{"compound": "alpha-SnS", "space_group": "Pnma", "method": "LDA", "orientationally averaged effective hole mass (harmonic average) [m₀]": 0.277, "expt.": "hole mass = 0.95 m_e (orthorhombic, density-of-states)"}
{"compound": "Sr2ZrTiO6", "space_group": "P4/mmm", "system": "1 + 1 superlattice", "method": "PBE", "remark": "doubtful", "orientationally averaged effective hole mass (harmonic average) [m₀]": 1.402}
{"compound": "AlGaAs2", "space_group": "P3m1", "system": "4 + 4 superlattice", "method": "PBEsol", "orientationally averaged effective hole mass (harmonic average) [m₀]": 0.173}
{"compound": "Li2TaNbO6", "space_group": "R3", "system": "1 + 1 superlattice", "method": "r²SCAN", "orientationally averaged effective hole mass (harmonic average) [m₀]": 2.071}
{"compound": "HgPbMg2Se4", "space_group": "P3m1", "system": "2 + 2 superlattice", "method": "RPBE", "orientationally averaged effective hole mass (harmonic average) [m₀]": 0.318}
{"compound": "Ca4P2O", "space_group": "I4/mmm", "method": "PBEsol", "orientationally averaged effective hole mass (harmonic average) [m₀]": 0.507}
{"compound": "CdHgZn2Te4", "space_group": "P3m1", "system": "1 + 1 superlattice", "method": "PBEsol", "remark": "doubtful: the gap is so narrow that the bands may be inverted", "orientationally averaged effective hole mass (harmonic average) [m₀]": 0.093}
{"compound": "K2PtS2", "space_group": "Immm", "method": "LDA", "remark": "doubtful", "orientationally averaged effective hole mass (harmonic average) [m₀]": 1.311}
{"compound": "BaSrF4", "space_group": "P4/mmm", "system": "1 + 1 superlattice", "method": "PBE", "remark": "doubtful", "orientationally averaged effective hole mass (harmonic average) [m₀]": 3.231}
{"compound": "ideal beta-cristobalite germanium dioxide", "method": "PBEsol", "remark": "doubtful", "orientationally averaged effective hole mass (harmonic average) [m₀]": 1.914}
{"compound": "AlInPAs", "space_group": "R3m", "method": "LDA", "orientationally averaged effective hole mass (harmonic average) [m₀]": 0.165}
{"compound": "Na2BiSbS3Se", "space_group": "Imm2", "system": "1 + 1 superlattice", "method": "PBE", "orientationally averaged effective hole mass (harmonic average) [m₀]": 0.089}
{"compound": "cubic strontium titanate", "method": "r²SCAN", "remark": "doubtful", "orientationally averaged effective hole mass (harmonic average) [m₀]": 1.162}
{"compound": "CdMg3Se2S2", "space_group": "Pm", "system": "2 + 2 superlattice", "method": "WC", "orientationally averaged effective hole mass (harmonic average) [m₀]": 0.639}
{"compound": "Sn4TeSeS6", "space_group": "C2", "system": "1 + 1 superlattice", "method": "PBEsol", "remark": "doubtful", "orientationally averaged effective hole mass (harmonic average) [m₀]": 0.716}
{"compound": "Cs2IBr", "space_group": "P4/mmm", "system": "1 + 1 superlattice", "method": "PBE+D3(BJ)", "orientationally averaged effective hole mass (harmonic average) [m₀]": 0.781}
{"compound": "CdZnSeS", "space_group": "P-4m2", "system": "2 + 2 superlattice", "method": "PBE", "orientationally averaged effective hole mass (harmonic average) [m₀]": 0.246}
{"compound": "BiScO3", "space_group": "R3c", "method": "RPBE", "remark": "doubtful", "orientationally averaged effective hole mass (harmonic average) [m₀]": 2.078}
{"compound": "K4BrClI2", "space_group": "P2_1/m", "system": "2 + 2 superlattice", "method": "LDA", "orientationally averaged effective hole mass (harmonic average) [m₀]": 0.977}
{"compound": "MgZnSi2S6", "space_group": "P1", "system": "1 + 1 superlattice", "method": "PBEsol", "remark": "doubtful", "orientationally averaged effective hole mass (harmonic average) [m₀]": 1.522}
{"compound": "SnMgSi2N4", "space_group": "Cm", "method": "r²SCAN", "orientationally averaged effective hole mass (harmonic average) [m₀]": 0.961}
{"compound": "Zn4TeSSe2", "space_group": "P3m1", "system": "2 + 2 superlattice", "method": "LDA", "orientationally averaged effective hole mass (harmonic average) [m₀]": 0.255}
{"compound": "La2Br3Cl3", "space_group": "P-6", "system": "1 + 1 superlattice", "method": "LDA", "remark": "doubtful", "orientationally averaged effective hole mass (harmonic average) [m₀]": 1.020}
{"compound": "Mo2TeSSe2", "space_group": "R3m", "system": "1 + 1 superlattice", "method": "LDA (VWN)", "orientationally averaged effective hole mass (harmonic average) [m₀]": 0.896}
{"compound": "Ag2AlInTe4", "space_group": "P2221", "system": "2 + 2 superlattice", "method": "LDA", "orientationally averaged effective hole mass (harmonic average) [m₀]": 0.138}
{"compound": "K4Cl2IBr", "space_group": "P2/m", "system": "1 + 1 superlattice", "method": "PBEsol", "remark": "doubtful", "orientationally averaged effective hole mass (harmonic average) [m₀]": 1.220}
{"compound": "InAl3As2P2", "space_group": "Amm2", "system": "1 + 1 superlattice", "method": "r²SCAN", "orientationally averaged effective hole mass (harmonic average) [m₀]": 0.283}
{"compound": "SnGeSi2O8", "space_group": "Pm", "system": "1 + 1 superlattice", "method": "WC", "orientationally averaged effective hole mass (harmonic average) [m₀]": 1.407}
{"compound": "Hf2SiGeO8", "space_group": "Cmmm", "system": "2 + 2 superlattice", "method": "PBEsol", "orientationally averaged effective hole mass (harmonic average) [m₀]": 1.939}
{"compound": "SiGeO4", "space_group": "Pmma", "system": "2 + 2 superlattice", "method": "GLLB-SC", "remark": "doubtful", "orientationally averaged effective hole mass (harmonic average) [m₀]": 2.246}
{"compound": "CdHgZn2Se2Te2", "space_group": "Pmm2", "system": "1 + 1 superlattice", "method": "mBJ", "remark": "doubtful", "orientationally averaged effective hole mass (harmonic average) [m₀]": 0.303}
{"compound": "smithsonite (zinc carbonate)", "space_group": "R-3c", "method": "PW91", "orientationally averaged effective hole mass (harmonic average) [m₀]": 1.671}